Calculated properties

Task: estimate the DFT-PBEsol result for trigonal BGaP₂ (P3m1).
Answer: elastic tensor component C33 310.8 GPa, elastic tensor component C44 66.13 GPa, Poisson's ratio ν_H in the Hill approximation 0.207, Vickers hardness (empirical model) 12.31 GPa, longitudinal acoustic velocity (polycrystalline average) 7.617 km/s and S-wave velocity of the polycrystalline material 4.630 km/s

Task: estimate the BLYP result for delafossite CuAlO2 (R-3m).
Answer: elastic tensor component C33 480.2 GPa, elastic tensor component C44 31.34 GPa, Poisson's ratio ν_H in the Hill approximation 0.292, longitudinal acoustic velocity (polycrystalline average) 6.983 km/s, S-wave velocity of the polycrystalline material 3.785 km/s and Debye temperature from elastic wave velocities 571.0 K